First-principles data

Calculations on a complex of a La substitutional on Al and a vacant O site in alpha-Al2O3 (space group R-3c) (charge -1, spin 1/2, about C1 symmetry, nucleus: Al with 5 O at 1.85 to 2.08 Å, 2.85 Å from the atom with the most spin) with HSE (remark: the isotropic part lacks core polarization) yield a ²⁷Al isotropic hyperfine coupling constant of 231 MHz and an axial part b of the aluminum-27 hyperfine interaction (A∥ = A_iso + 2b) of 9.31 MHz.
With RPBE, we obtain for VAl3 (space group I4/mmm) (D0₂₂-type, tensile strain along [110] with all other stress components relaxed) a tensile Cauchy stress σ at a strain of 1% of 2.59 GPa, a tensile Cauchy stress σ at a strain of 2.5% of 6.06 GPa, a tensile Cauchy stress σ at a strain of 5% of 10.8 GPa, a tensile Cauchy stress σ at a strain of 7.5% of 14.6 GPa, a tensile Cauchy stress σ at a strain of 10% of 17.4 GPa and a tensile Cauchy stress σ at a strain of 12.5% of 19.5 GPa.